Relaxed structures from a DFT study of one impact of a neutral 25 eV Ar atom on initially bare Cu(111), after adding 9.1 Cl per nm²; incident along the normal, aimed at a point 0.1 Å from the middle of the widest gap between the top atoms, on a line that passes 0.09 Å from Cu 0.5 Å below the top and 1.39 Å from Cu 2.5 Å below the top

They can include metastable forms, forms that only their symmetry keeps from distorting, and reference structures, such as a clean host or a free molecule. Many lattices were held, and may come from another functional. Learned potentials proposed many of the starting structures, and made any amorphous part.

A slab after an impact (18 Cl and 180 Cu atoms), relaxed in r2SCAN with the first 36 atoms held:
198
Lattice="13.0813 7.5525 0 -13.0813 7.5525 0 0 0 24.1" pbc="T T F"
Cu 0.727 1.259 2
Cu -1.453 2.518 2
Cu 2.907 2.518 2
Cu -3.634 3.776 2
Cu 0.727 3.776 2
Cu 5.087 3.776 2
Cu -5.814 5.035 2
Cu -1.453 5.035 2
Cu 2.907 5.035 2
Cu 7.267 5.035 2
Cu -7.994 6.294 2
Cu -3.634 6.294 2
Cu 0.727 6.294 2
Cu 5.087 6.294 2
Cu 9.448 6.294 2
Cu -10.174 7.553 2
Cu -5.814 7.553 2
Cu -1.453 7.553 2
Cu 2.907 7.553 2
Cu 7.267 7.553 2
Cu 11.628 7.553 2
Cu -7.994 8.811 2
Cu -3.634 8.811 2
Cu 0.727 8.811 2
Cu 5.087 8.811 2
Cu 9.448 8.811 2
Cu -5.814 10.07 2
Cu -1.453 10.07 2
Cu 2.907 10.07 2
Cu 7.267 10.07 2
Cu -3.634 11.329 2
Cu 0.727 11.329 2
Cu 5.087 11.329 2
Cu -1.453 12.588 2
Cu 2.907 12.588 2
Cu 0.727 13.846 2
Cu -0.728 1.263 4.048
Cu -2.908 2.517 4.047
Cu 1.448 2.517 4.042
Cu -0.732 3.782 4.05
Cu -2.911 5.033 4.041
Cu 5.804 5.025 4.04
Cu -9.448 6.293 4.04
Cu -5.089 6.288 4.041
Cu -0.715 6.295 4.041
Cu 3.633 6.286 4.04
Cu 7.994 6.291 4.038
Cu -11.639 7.55 4.026
Cu -7.258 7.551 4.048
Cu -2.901 7.553 4.025
Cu 5.815 7.553 4.022
Cu 10.183 7.552 4.048
Cu -9.445 8.803 4.038
Cu -5.087 8.819 4.038
Cu -0.715 8.805 4.04
Cu 3.634 8.82 4.039
Cu 7.996 8.812 4.038
Cu -7.268 10.066 4.048
Cu -2.908 10.073 4.042
Cu 1.452 10.068 4.047
Cu 5.808 10.081 4.043
Cu -5.094 11.335 4.049
Cu 1.442 12.583 4.042
Cu -5.093 3.771 4.052
Cu 3.629 3.764 4.05
Cu -7.269 5.037 4.055
Cu 1.454 5.033 4.051
Cu 1.468 7.551 4.051
Cu -0.733 11.321 4.053
Cu 3.628 11.338 4.051
Cu -2.908 12.587 4.054
Cu -0.731 13.84 4.05
Cu -2.175 6.295 6.043
Cu 6.529 6.29 6.039
Cu -4.355 7.554 6.042
Cu 4.361 7.553 6.041
Cu -10.906 8.802 6.042
Cu -2.173 8.809 6.043
Cu 6.535 8.815 6.041
Cu 2.169 13.842 6.044
Cu -2.169 1.267 6.086
Cu -0.013 2.541 6.08
Cu -2.196 3.779 6.084
Cu 2.165 3.769 6.092
Cu 6.521 3.775 6.077
Cu -8.719 5.049 6.088
Cu -4.375 5.013 6.08
Cu 0.006 5.046 6.087
Cu 4.341 5.007 6.079
Cu 8.72 5.048 6.084
Cu -6.527 6.282 6.093
Cu 2.193 6.279 6.085
Cu -8.698 7.544 6.071
Cu 0.034 7.549 6.072
Cu 8.744 7.548 6.067
Cu -6.527 8.816 6.081
Cu 2.194 8.821 6.081
Cu -8.72 10.046 6.077
Cu -4.37 10.095 6.073
Cu 0.004 10.054 6.086
Cu 4.347 10.098 6.08
Cu 8.721 10.054 6.079
Cu -2.195 11.326 6.096
Cu 2.16 11.331 6.084
Cu 6.523 11.331 6.09
Cu -0.022 12.56 6.087
Cu -2.171 13.833 6.095
Cu 0 15.102 6.055
Cu 7.285 7.55 8.049
Cu 0.711 1.277 8.066
Cu 2.902 2.51 8.107
Cu -1.454 5.038 8.108
Cu 7.255 5.033 8.097
Cu -3.642 6.277 8.064
Cu 5.064 6.275 8.063
Cu -10.165 7.54 8.058
Cu 2.905 7.548 8.113
Cu 11.634 7.545 8.118
Cu -5.805 7.55 8.112
Cu -1.424 7.552 8.056
Cu -3.637 8.834 8.06
Cu 5.074 8.829 8.062
Cu -1.453 10.067 8.117
Cu 7.26 10.072 8.104
Cu 2.9 12.58 8.109
Cu 0.704 13.818 8.073
Cu -1.477 2.553 8.179
Cu -3.656 3.74 8.169
Cu 5.06 3.732 8.164
Cu 0.699 3.812 8.199
Cu -5.837 5.002 8.206
Cu 2.882 4.996 8.203
Cu -7.956 6.29 8.182
Cu 0.77 6.289 8.178
Cu 9.486 6.29 8.183
Cu -7.958 8.8 8.16
Cu 0.771 8.809 8.168
Cu 9.487 8.811 8.162
Cu -5.837 10.1 8.16
Cu 2.885 10.102 8.171
Cu 0.699 11.287 8.187
Cu -3.66 11.365 8.191
Cu 5.065 11.367 8.198
Cu -1.486 12.542 8.217
Cu -11.638 7.545 10.031
Cu 5.812 7.548 10.028
Cu -2.903 7.556 10.027
Cu -0.683 1.249 10.102
Cu 1.462 2.473 10.099
Cu -2.923 5.076 10.09
Cu 5.79 5.079 10.085
Cu -9.492 6.297 10.089
Cu -5.045 6.328 10.118
Cu -0.77 6.305 10.092
Cu 3.659 6.321 10.118
Cu 7.948 6.303 10.085
Cu -9.482 8.765 10.083
Cu -5.037 8.807 10.094
Cu -0.756 8.779 10.092
Cu 3.681 8.794 10.099
Cu 7.959 8.77 10.078
Cu -2.895 10.033 10.106
Cu 5.825 10.02 10.103
Cu 1.435 12.628 10.102
Cu -0.703 13.874 10.126
Cu -5.1 3.764 10.279
Cu -0.734 3.783 10.302
Cu 3.622 3.76 10.281
Cu -7.261 7.541 10.261
Cu 1.45 7.533 10.268
Cu 10.174 7.538 10.269
Cu -5.103 11.342 10.261
Cu -0.739 11.327 10.324
Cu 3.63 11.335 10.28
Cu -2.919 2.508 10.445
Cu -7.277 10.063 10.45
Cu -7.271 5.027 10.477
Cu 1.445 5.026 10.472
Cu 1.447 10.06 10.452
Cu -2.921 12.586 10.502
Cl -6.042 8.579 12.048
Cl -1.693 1.03 12.055
Cl 0.784 3.173 12.079
Cl -2.303 4.302 12.062
Cl 6.418 4.3 12.052
Cl -5.409 5.364 12.074
Cl 3.312 5.357 12.077
Cl -8.545 6.461 12.068
Cl 0.173 6.458 12.074
Cl 8.885 6.472 12.073
Cl 2.668 8.575 12.051
Cl -9.183 9.686 12.06
Cl -0.479 9.691 12.077
Cl 8.253 9.695 12.055
Cl 5.137 10.729 12.075
Cl -3.588 10.752 12.069
Cl 2.059 11.843 12.065
Cl -1.042 12.928 12.101
